Simulation summary

| Crystal | Symmetry | System | Method | Remark | Result |
|---|---|---|---|---|---|
| CsRbCd2Sb2 | P-3m1, trigonal | - | MS1 | - | calculated gap between filled and empty levels 0.123 eV |
| layered lithium niobite | - | Au_Nb defect, on 1 of 8 sublattice sites | r2SCAN meta-GGA | - | net spin moment of the cell 2 μB; largest spin moment on one atom 0.332 μB |
| ScAg2In4 | P4/mmm, tetragonal | Zn_In defect, on 1 of 16 sublattice sites | HSE06 hybrid DFT | doubtful: it includes the strain energy of another functional's geometry | substitution energy 0.24 eV |
| Cd3SSeTe | Cc, monoclinic | (010)-oriented surface, 11.3 Å thick | HSE06 hybrid DFT | - | surface energy 0.27 J/m² |